Computed values

DFT (r2SCAN) gives a neutral selenium-site vacancy (V_Se) in Se1 Sn4 Te3 (No. 65) (32-atom supercell) a mean outward shift of the defect site's first shell of neighbours of -0.121 Å and a largest shift of a host atom of 0.540 Å.

DFT (r2SCAN) gives Ag2 Cu4 F1 O7 (No. 1) (middle one of the dopant pairs) a lattice constant a of 6.388 Å, a lattice constant b of 6.393 Å, a lattice constant c of 7.817 Å and a shortest distance between the two F atoms of 3.169 Å.

WC gives a (100)-oriented Al2 Ga1 P2 Sb1 surface (No. 119) (6.0 Å thick film) (remark: doubtful: it includes the strain energy of another functional's geometry) a surface energy of 0.80 J/m2.

vdW-DF2 gives a free-standing 2D crystal of NiC4N2H8O4 (No. 12) (2 ML) an electron affinity of 3.87 eV.

DFT-PBEsol predicts that a (110)-oriented Hf3 Zn2 surface (No. 123) (6.8 Å thick film) has a density of states within about 0.2 eV of the Fermi level of 1.021 states/eV per atom.

r2SCAN+SOC predicts that CsCl-type ThSb has a calculated band gap of 0.00 eV.

hybrid DFT (HSE06) gives the (100) surface of NiAgZn4 (C2/m) (8.6 Å film) (remark: doubtful) a density of states within about 0.2 eV of the Fermi level of 0.255 states/eV per atom.

DFT (r2SCAN) gives a zinc atom occupying a germanium lattice site (Zn_Ge) in Al4 Ge2 La3 (No. 12) (1 out of 6) a lattice constant a of 11.71 Å, a lattice constant b of 4.346 Å, a lattice constant c of 8.770 Å, a mean distance from the doped site to its 3 nearest neighbours of 2.464 Å and a change in volume per atom of 0.743 %.

MACE-MPA-0 (machine-learned potential) predicts that Mo1 S4 Te4 W3 (No. 8) (remark: doubtful: it includes the strain energy of another functional's geometry) has a formation energy of -0.43 eV/atom.

hybrid DFT (HSE06) gives Ag5 Au2 In16 Ni1 (No. 23) a density of states within about 0.4 eV of the Fermi level of 0.333 states/eV per atom and an energy of mixing from Ag3AuIn8 and Ni3AuIn8 in the Ibam structure of 7.445 meV/atom.

PET-MAD-S 1.6 (machine-learned potential) predicts that Nb2 O8 Ti1 W1 (No. 65) has a volume of 11.3 Å³/atom.

DFT (r2SCAN) predicts that a (11-20)-oriented C1 Fe1 N2 surface (No. 194) (7.6 Å thick film) (remark: not the ground state; doubtful: the run may have ended in a false, metastable or unconverged electronic or spin state) has a calculated band gap of 0.00 eV.

hybrid DFT (HSE06) gives a chlorine atom occupying an oxygen lattice site (Cl_O) (4-fold site) in Cu1 Mg1 O4 V1 (No. 63) (1 out of 16) a substitution energy of 2.34 eV.

hybrid DFT (HSE06) gives Mn substituting for Ru in Mg2RuH4 (Cmcm) (1 in 8) a calculated widest gap near the Fermi level of 1.637 eV, a calculated gap between filled and empty levels of 1.637 eV, a net spin moment of the cell of 1 μB and a largest spin moment on one atom of 0.928 μB.

N12 gives a (001)-oriented Ca3 N3 Ta1 surface (No. 63) (7.6 Å thick film) a calculated band gap of 0.19 eV.

DFT (r2SCAN) gives the (11-20) surface of InGa4P5 (R3m) (5.9 Å film) (remark: doubtful: it includes the strain energy of another functional's geometry) a surface energy of 0.88 J/m2.

hybrid DFT (HSE06) predicts that Cd2 K2 S1 Se1 Te1 (No. 8) has a calculated band gap of 2.21 eV.

DFT-PBEsol predicts that Mg1 S2 Te1 Zn2 (No. 44) has an electron effective mass of 0.16 m_e.

DFT-PBEsol gives a (100)-oriented C1 F1 La1 N2 surface (No. 63) (7.7 Å thick film) a calculated band gap of 3.09 eV.

hybrid DFT (HSE06) gives a (100)-oriented Ge1 La1 O1 Rh1 surface (No. 129) (8.2 Å thick film) a calculated smallest direct gap of 0.683 eV.

HSE12 predicts that Cr1 Mn4 Nb5 (No. 123) has a calculated band gap of 0.00 eV.

mBEEF gives a ruthenium atom occupying an iron lattice site (Ru_Fe) in Fe4 Rh1 Ta1 (No. 216) (1 out of 16) a density of states within about 0.4 eV of the Fermi level of 0.878 states/eV per atom, a spin polarisation near the Fermi level of -25.43 %, a net spin moment of the cell of 33.31 μB and a largest spin moment on one atom of 2.299 μB.

SG4 predicts that a (001)-oriented Mo8 Nb2 W1 surface (No. 12) (20.4 Å thick film) has a work function of 3.63 eV.

DFT (r2SCAN) gives the (10-10) surface of Sr6RhSb2 (P-62m) (22.5 Å film) a mean distance to the nearest neighbour of 3.272 Å, a distance between the film's outermost nuclei of 21.59 Å and a shortest distance between two atoms of 3.097 Å.